Calculated properties

[ωB97X-D3(BJ)] transition state of the gas-phase reaction Hf(CH3)2Cp2 + HOSiH2OSiH2OH → Hf(OSiH2OSiH2OH)(CH3)2Cp + CpH, singlet path, step 2 of 2; path: direct proton transfer from the second OH; second reactant: a molecular model of a pair of neighbouring silanols; surface modeled: silica: Hf–C separation for the bond that undergoes scission in the reaction = 3.30 angstrom, Hf-C Mayer bond order (bond broken by the reaction) = 0.23, H-O distance (shorter bond that the reaction breaks) = 1.20 Å, H-O Mayer bond order (shorter bond that the reaction breaks) = 0.46, H-O distance (longer bond that the reaction breaks) = 5.08 Å, H-O Mayer bond order (longer bond that the reaction breaks) = 0.00